First-principles data

crystal; symmetry; system; theory; result
rhombohedral SnSb₂Te₄; No. 166; 2D sheet, 1L; rev-vdW-DF2; "average nearest-neighbor distance ⟨dNN⟩ 3.070 Å; thickness between the outermost atoms 11.15 Å; unit-cell parameter a 4.338 Å"
PtTe2; P-3m1; (11-20) surface, 8.1 Å film; PBE; "average nearest-neighbor distance ⟨dNN⟩ 2.636 Å; film thickness (nucleus to nucleus) 6.228 Å; separation of the closest pair of atoms 2.608 Å"
trigonal GaAl₂P₂As(112̄0) surface; No. 156; thickness t = 7.8 Å; r²SCAN; "average nearest-neighbor distance ⟨dNN⟩ 2.347 Å; film thickness (nucleus to nucleus) 6.535 Å; separation of the closest pair of atoms 2.312 Å"
tetragonal AlB₂N₃(1 0 0) surface; No. 119; thickness t = 5.4 Å; PBEsol; "average nearest-neighbor distance ⟨dNN⟩ 1.502 Å; film thickness (nucleus to nucleus) 6.741 Å; separation of the closest pair of atoms 1.414 Å"
orthorhombic Ag2SO4; Fddd; (010) surface, 8.5 Å film; r²SCAN; "average nearest-neighbor distance ⟨dNN⟩ 1.730 Å; film thickness (nucleus to nucleus) 7.247 Å; separation of the closest pair of atoms 1.475 Å"
NaBiS2; R-3m; (11-20) surface, 4.0 Å film; PBEsol; "average nearest-neighbor distance ⟨dNN⟩ 2.569 Å; film thickness (nucleus to nucleus) 1.659 Å; separation of the closest pair of atoms 2.517 Å"
cubic hafnium silicate (HfSiO₄); No. 216; (1 1 0) slab, thickness t = 8.7 Å; PBEsol; "average nearest-neighbor distance ⟨dNN⟩ 1.669 Å; film thickness (nucleus to nucleus) 8.677 Å; separation of the closest pair of atoms 1.544 Å"
tetragonal FeLaGe₃(1 0 0) surface; No. 107; thickness t = 8.6 Å; PBEsol; "average nearest-neighbor distance ⟨dNN⟩ 2.482 Å; film thickness (nucleus to nucleus) 6.620 Å; separation of the closest pair of atoms 2.269 Å"
orthorhombic IrNbSi(0 0 1) surface; No. 62; thickness t = 10.9 Å; PBEsol; "average nearest-neighbor distance ⟨dNN⟩ 2.468 Å; film thickness (nucleus to nucleus) 9.357 Å; separation of the closest pair of atoms 2.354 Å"
orthorhombic Pd₃Ti₂(0 0 1) surface; No. 63; thickness t = 9.3 Å; PBE; "average nearest-neighbor distance ⟨dNN⟩ 2.596 Å; film thickness (nucleus to nucleus) 6.891 Å; separation of the closest pair of atoms 2.573 Å"
hexagonal scandium phosphide (ScP); No. 194; (112̄0) slab, thickness t = 7.4 Å; PBEsol; "average nearest-neighbor distance ⟨dNN⟩ 2.538 Å; film thickness (nucleus to nucleus) 5.710 Å; separation of the closest pair of atoms 2.511 Å"
CoNiAl; P3m1; (11-20) surface, 5.2 Å film; PBEsol; "average nearest-neighbor distance ⟨dNN⟩ 2.360 Å; film thickness (nucleus to nucleus) 4.259 Å; separation of the closest pair of atoms 2.333 Å"